1. clean (0001) surface of β-Si3N4, N atom (bonded to 3 H, and to Si of the surface; donating 2 H bonds to N) of intact adsorbed NH3, adsorbate coverage of 0.67 per nm²: HSE06 ΔSCF on r²SCAN+rVV10 geometries (remark: not checked against measurements; the surface is metastable, as it has a lower form) core-level N 1s binding-energy shift (relative to N bonded to 3 H in gaseous NH3) 0.85 eV
2. hydroxylated α-cristobalite SiO2(101) (single silanols, 4.9 OH/nm²), N atom (in C4H12NSi; bonded to 2 C and Si; accepting an H bond from O) of the adsorbed product of the step O-H* + SiMe2(NMe2)2 → O-SiMe2(NMe2)* + HNMe2, adsorbate coverage of 0.61 per nm²: HSE06 ΔSCF on r²SCAN+rVV10 geometries (remark: not checked against measurements; the product may have lower forms) core-level N 1s binding-energy shift (relative to N bonded to 2 C and Si in gaseous SiMe2(NMe2)2) 0.93 eV
3. gallium nitride, point defect Se(N), charge +1, atom: N with 4 Ga at 1.91 to 1.96 Å, 3.3 Å from the defect: r²SCAN ΔSCF (remark: such values missed their lab check) core-level N 1s binding-energy shift (relative to the perfect crystal) 0.45 eV, initial-state part of the N 1s shift (relative to the perfect crystal) 0.47 eV, final-state (screening) part of the N 1s shift (relative to the perfect crystal) -0.02 eV
4. silicon, As(Si)–N(Si) center, charge 0, atom: N with 3 Si at 1.83 Å, part of the defect: r²SCAN ΔSCF (remark: such values missed their lab check; one k-point can split like atoms by about 0.3 eV) core-level N 1s binding-energy shift (relative to N on Si's site at charge -1) 0.44 eV, initial-state part of the N 1s shift (relative to N on Si's site at charge -1) 0.32 eV, final-state (screening) part of the N 1s shift (relative to N on Si's site at charge -1) 0.12 eV
5. SiO2 on Si3N4, N atom (bonded to 3 Si at 1.69 to 1.75 Å; 2.7 Å from the defect's centre; 6.5 Å into the amorphous Si3N4 from the interface) at an N vacancy (charge -2; spin moment 1 μB; 4.6 Å into the amorphous Si3N4 from the interface) in a stack: HSE06 ΔSCF (remark: atoms' shifts narrowly missed their lab check; one small model of the interface; the mean of any spin-split line; atoms move off their sites) core-level N 1s binding-energy shift (relative to the same atom without the defect) -1.05 eV
6. Si3N4/Si(001) stack, N atom (bonded to 3 Si at 1.75 to 1.79 Å; 4.4 Å into the amorphous Si3N4 from the interface) in a stack: r²SCAN ΔSCF on HSE06 geometries (remark: atoms' shifts narrowly missed their lab check; one small model of the interface) core-level N 1s binding-energy shift (relative to the mean line inside the amorphous Si3N4) 0.09 eV
7. O(2×1)/Mo(110) with threefold-hollow adsorption at θ_O = 0.5, N atom (bonded to 2 N, and to 2 Mo of the surface) of intact adsorbed benzotriazole, adsorbate coverage of 0.89 per nm²: PBEsol ΔSCF on r²SCAN+rVV10 geometries (remark: not checked against measurements) core-level N 1s binding-energy shift (relative to N bonded to 2 N in gaseous benzotriazole, after adding the adsorbate-free surface's work function) -0.82 eV
8. c-boron nitride, Va(B)–H(i) center, charge -2, atom: N with 3 B at 1.47 to 1.48 Å, 1.7 Å from the defect: HSE06 ΔSCF on r²SCAN geometries (remark: such values missed their lab check) core-level N 1s binding-energy shift (relative to the perfect crystal) -3.54 eV
9. zinc oxide, N(O)–S(O) center, charge -1, atom: N with 4 Zn at 1.90 to 1.91 Å, part of the defect: PBEsol ΔSCF on r²SCAN geometries (remark: such values missed their lab check) core-level N 1s binding-energy shift (relative to N on O's site at charge -1) 0.00 eV
10. pristine W(110), N atom (bonded to H and 2 C, and to W of the surface) of intact adsorbed pyrrole, adsorbate coverage of 0.88 per nm²: r²SCAN ΔSCF on r²SCAN+rVV10 geometries (remark: not checked against measurements) core-level N 1s binding-energy shift (relative to N bonded to H and 2 C in gaseous pyrrole, after adding the adsorbate-free surface's work function) -1.42 eV, initial-state part of the N 1s shift (relative to N bonded to H and 2 C in gaseous pyrrole, after adding the adsorbate-free surface's work function) 1.55 eV, final-state (screening) part of the N 1s shift (relative to N bonded to H and 2 C in gaseous pyrrole, after adding the adsorbate-free surface's work function) -2.97 eV
11. 4H-silicon carbide [No. 186], N(C)–Va(Si) center, 4H polytype, charge -3, on the Si site with 4 C at 1.88 to 1.89 Å and the C site with 4 Si at 1.88 to 1.90 Å, atom: N with 3 Si at 1.76 Å, part of the defect: HSE06 ΔSCF on r²SCAN geometries (remark: such values missed their lab check) core-level N 1s binding-energy shift (relative to N on C's site at charge +1) -3.15 eV
12. bilayer of a-Al2O3 on top of a-Si3N4, N atom (bonded to 2 Si at 1.61 to 1.64 Å with an angle of 116°; 4.1 Å into the amorphous Si3N4 from the interface) in a stack: PBEsol ΔSCF on HSE06 geometries (remark: atoms' shifts narrowly missed their lab check; one small model of the interface) core-level N 1s binding-energy shift (relative to the mean line inside the amorphous Si3N4) -1.97 eV, initial-state part of the N 1s shift (relative to the mean line inside the amorphous Si3N4) -1.72 eV, final-state (screening) part of the N 1s shift (relative to the mean line inside the amorphous Si3N4) -0.25 eV
13. (111) surface of iridium with 25% of its fcc hollows occupied by oxygen in a 2×2 superstructure, N atom (bonded to 2 H and N, and to Ir of the surface) of intact adsorbed N2H4, adsorbate coverage of 0.98 per nm²: r²SCAN ΔSCF on r²SCAN+rVV10 geometries (remark: not checked against measurements) core-level N 1s binding-energy shift (relative to N bonded to 2 H and N in gaseous N2H4, after adding the adsorbate-free surface's work function) 0.33 eV, initial-state part of the N 1s shift (relative to N bonded to 2 H and N in gaseous N2H4, after adding the adsorbate-free surface's work function) 3.84 eV, final-state (screening) part of the N 1s shift (relative to N bonded to 2 H and N in gaseous N2H4, after adding the adsorbate-free surface's work function) -3.51 eV
14. pristine Rh(111), N atom (bonded to 2 H, and to 2 Rh of the surface) of intact adsorbed NH2, adsorbate coverage of 1.01 per nm²: PBEsol ΔSCF on r²SCAN+rVV10 geometries (remark: not checked against measurements) core-level N 1s binding-energy shift (relative to N bonded to 3 H in gaseous NH3, after adding the adsorbate-free surface's work function) -2.03 eV
15. HfO2 layer on the (0001) surface of GaN, N atom (bonded to 1 H at 1.01 Å and 3 Ga at 1.95 to 1.98 Å; 1.1 Å into the GaN from the interface at the N face (000-1) of GaN) in a stack: HSE06 ΔSCF (remark: atoms' shifts narrowly missed their lab check; one small model of the interface) core-level N 1s binding-energy shift (relative to the mean line inside the GaN) 0.74 eV
16. aluminum nitride, point defect Ga(Al), charge 0, atom: N with 3 Al at 1.88 to 1.89 Å and 1 Ga at 1.94 Å, 1.9 Å from the defect: PBEsol ΔSCF on r²SCAN geometries (remark: such values missed their lab check) core-level N 1s binding-energy shift (relative to the perfect crystal) 0.06 eV
17. bare MgO (100) substrate, N atom (in H9NSi3; bonded to 3 Si, and to Mg of the surface) of reacted trisilylamine (rearranged), adsorbate coverage of 0.71 per nm²: HSE06 ΔSCF on r²SCAN+rVV10 geometries (remark: not checked against measurements; other products may be lower) core-level N 1s binding-energy shift (relative to N bonded to 3 Si in gaseous SiH3(NSi2H6)) -2.56 eV
18. hydroxylated (0001) surface of α-Al2O3 with a bridging OH density of 15.3 nm⁻², N atom (in C12H30HfN3; bonded to 2 C and Hf; one of 3 alike) of the adsorbed product of the step O-H* + Hf(NEt2)4 → O-Hf(NEt2)3* + HNEt2, adsorbate coverage of 0.73 per nm²: HSE06 ΔSCF on r²SCAN+rVV10 geometries (remark: not checked against measurements; the product may have lower forms) core-level N 1s binding-energy shift (relative to N bonded to 2 C and Hf in gaseous Hf(NEt2)4) -1.42 eV
19. Ru(0001), with a full layer of H in fcc hollows, N atom (in C11H24HfN3, which has no bond to the surface; bonded to 2 C and Hf; one of 2 alike) of reacted HfCp(NMe2)3 (turned into C11H24HfN3 (with H from the slab, with no bond to the surface)), coverage 0.99 per nm²: PBEsol ΔSCF on r²SCAN+rVV10 geometries (remark: not checked against measurements; other products may be lower; the hole is probably overscreened in this small cell; a charge-transfer final state, so the main line may lie higher) core-level N 1s binding-energy shift (relative to N bonded to 2 C and Hf in gaseous HfCp(NMe2)3, after adding the adsorbate-free surface's work function) 1.13 eV
20. TiN(111)–orthorhombic Hf0.5Zr0.5O2–TiN(111) sandwich structure with its oxygen content raised by 5.6 atoms/nm², N atom (bonded to 5 Ti at 2.00 to 2.15 Å; 2.1 Å from the defect's centre; 1.1 Å into the electrode from the electrode's outer plane that the polarization points towards) (the lower in binding energy of 2 such) at a Ti vacancy (in the electrode's outer plane that the polarization points towards) in a stack: LAK ΔSCF on r²SCAN geometries (remark: atoms' shifts narrowly missed their lab check; one small model of the interface; the oxide has a head-to-head domain wall) core-level N 1s binding-energy shift (relative to the same atom without the defect) -0.69 eV
21. amorphous InGaZnO4 with 6.9 OH per nm², N atom (bonded to 2 C and Sn; accepting an H bond from O) of intact adsorbed Sn(NMe2)4, coverage 0.86 per nm²: HSE06 ΔSCF on r²SCAN+rVV10 geometries (remark: not checked against measurements; one small patch, and a learned potential made the glass; the surface is metastable, as it has a lower form; at best metastable, as a reacted form is lower) core-level N 1s binding-energy shift (relative to N bonded to 2 C and Sn in gaseous Sn(NMe2)4) 0.18 eV
22. H-terminated Si0.5Ge0.5(100)-(2×1) (one H per dimer atom), N atom (in C2H6N; bonded to 2 C, and to Si of the surface) of reacted Sn(NMe2)4 (split into C6H18N3Sn (on Ge) and C2H6N (on Si)), adsorbate coverage of 0.82 per nm²: r²SCAN ΔSCF on r²SCAN+rVV10 geometries (remark: not checked against measurements; one random arrangement of the alloy; other products may be lower) core-level N 1s binding-energy shift (relative to N bonded to 2 C and Sn in gaseous Sn(NMe2)4) -0.59 eV, initial-state part of the N 1s shift (relative to N bonded to 2 C and Sn in gaseous Sn(NMe2)4) 0.63 eV, final-state (screening) part of the N 1s shift (relative to N bonded to 2 C and Sn in gaseous Sn(NMe2)4) -1.22 eV
23. hydroxylated monoclinic HfO2 (-111) facet with 2.3 terminal OH and 2.3 μ-OH groups per nm², N atom (in C8H20HfN2; bonded to 2 C and Hf) of the adsorbed product of the step O-H* + O-Hf(NEt2)3* → (O)2Hf(NEt2)2* + HNEt2 (earlier: Hf(NEt2)4 binds at O-H and loses NEt2 as HNEt2), adsorbate coverage of 0.76 per nm²: HSE06 ΔSCF on r²SCAN+rVV10 geometries (remark: not checked against measurements; the product may have lower forms) core-level N 1s binding-energy shift (relative to N bonded to 2 C and Hf in gaseous Hf(NEt2)4) -0.12 eV
24. SiO2 layer on the (1-100) surface of GaN, N atom (bonded to 4 Ga at 1.92 to 1.95 Å; 1.7 Å into the GaN from the interface) in a stack: r²SCAN ΔSCF on HSE06 geometries (remark: atoms' shifts narrowly missed their lab check; one small model of the interface) core-level N 1s binding-energy shift (relative to the mean line inside the GaN) 0.01 eV
25. amorphous HfO2 film with TaN(001) top and bottom electrodes and 4.8 × 10¹⁴ cm⁻² of extra oxygen, N atom (bonded to 2 Ta at 1.98 to 2.04 Å and 1 Hf at 2.08 Å; 1.2 Å from the defect's centre; 1.5 Å into the amorphous HfO2 from the electrode's outer plane) at an O vacancy (2.0 Å into the amorphous HfO2 from the electrode's outer plane) in a stack: PBEsol ΔSCF on r²SCAN geometries (remark: atoms' shifts narrowly missed their lab check; one small model of the interface; the stack has a lower, rebuilt form; includes a wider rearrangement of the stack; atoms move off their sites; a lower structure may be missing) core-level N 1s binding-energy shift (relative to the same atom without the defect) -1.24 eV, initial-state part of the N 1s shift (relative to the same atom without the defect) -1.35 eV, final-state (screening) part of the N 1s shift (relative to the same atom without the defect) 0.11 eV
26. Si3N4 on the polar faces of Al0.25Ga0.75N, N atom (bonded to 3 Si at 1.68 to 1.82 Å; 2.8 Å from the defect's centre; 5.1 Å into the amorphous Si3N4 from the interface at the metal face (0001) of Al0.25Ga0.75N) at an N dangling bond (backed by two Si) (charge -1; 3.2 Å into the amorphous Si3N4 from the interface at the metal face (0001) of Al0.25Ga0.75N) in a stack: HSE06 ΔSCF (remark: atoms' shifts narrowly missed their lab check; one small model of the interface; the defect has rebonded away from its first site) core-level N 1s binding-energy shift (relative to the same atom without the defect) -0.31 eV